underdense amorphous InGaZnO4 of density 5.53 g/cm³, In atom (bonded to 6 O; 2.85 Å from the defect) at interstitial H (charge -1; as a hydroxyl; nearest metals Ga at 2.4 Å, Ga at 2.5 Å, Zn at 2.5 Å, Zn at 2.7 Å and In at 2.9 Å) by r²SCAN (remark: not checked against measurements; a learned potential made the glass; metals trap two of the electrons, and in HSE06 such forms are almost never as stable as charge +1; includes a lasting rearrangement of the glass; without the cell's charged background, about 0.2 eV higher per unit of positive charge; with the core hole its sign may differ) → initial-state In 1s core-level shift (CLS) from the mean In binding energy in the defect-free film -0.50 eV, In 1s binding energy shift without final-state effects, relative to the same atom in the absence of the defect 0.19 eV
amorphous In-Ga-Zn-O (In:Ga:Zn = 5:1:6), In atom (bonded to 5 O and 1 H; to 6 O without the defect; 2.24 Å from the defect) at an O vacancy holding one H (charge -1; as H on metal; the missing O was bonded to 4 In; nearest metals In at 1.7 Å, In at 2.2 Å, In at 2.3 Å, In at 2.6 Å and In at 3.7 Å) by r²SCAN (remark: not checked against measurements; a learned potential made the glass; it may ionize in a larger cell; metals trap two of the electrons, and in HSE06 such forms are almost never as stable as charge +1; without the cell's charged background, about 0.2 eV higher per unit of positive charge; with the core hole its sign may differ) → initial-state In 1s core-level shift (CLS) from the mean In binding energy in the defect-free film 0.17 eV, In 1s binding energy shift without final-state effects, relative to the same atom in the absence of the defect 0.01 eV
amorphous In-Zn-O with In:Zn = 1:1, In atom (neighbours O at 2.04, 2.06 and 2.10 Å; H at 1.75 Å; nearest metal Zn at 2.97 Å; 1.75 Å from the defect) at interstitial H (charge -1; as H on metal; nearest metals In at 1.7 Å, In at 1.9 Å, In at 2.7 Å, In at 2.8 Å and In at 3.4 Å) by r²SCAN (remark: not checked against measurements; a learned potential made the glass; usually not the lowest form at this charge; without the cell's charged background, about 0.2 eV higher per unit of positive charge; with the core hole its sign may differ) → initial-state In 1s core-level shift (CLS) from the mean In binding energy in the defect-free film 0.59 eV, In 1s binding energy shift without final-state effects, relative to the same atom in the absence of the defect 0.21 eV
amorphous In-Zn-O with In:Zn = 1:3, In atom (bonded to 5 O; 2.03 Å from the defect) at an O vacancy (charge +2; the missing O was bonded to 3 In and 1 Zn; nearest metals In at 2.0 Å, In at 2.2 Å, In at 2.6 Å, Zn at 2.8 Å and Zn at 2.9 Å) by r²SCAN (remark: not checked against measurements; a learned potential made the glass; includes a lasting rearrangement of the glass; without the cell's charged background, about 0.2 eV higher per unit of positive charge; with the core hole its sign may differ) → initial-state In 1s core-level shift (CLS) from the mean In binding energy in the defect-free film 0.29 eV, In 1s binding energy shift without final-state effects, relative to the same atom in the absence of the defect 0.12 eV